{"compound": "CaAu2Cd", "space_group": "Fm-3m", "system": "(110) surface, 9.7 Å film", "method": "DFT (LDA)", "remark": "doubtful: it includes the strain energy of another functional's geometry", "surface energy per unit area [J m⁻²]": 0.9}
{"compound": "RuIr", "space_group": "C2/m", "system": "(100) surface, 8.8 Å film", "method": "PET-MAD-S 1.6 (machine-learned potential)", "surface energy per unit area [J m⁻²]": 2.5}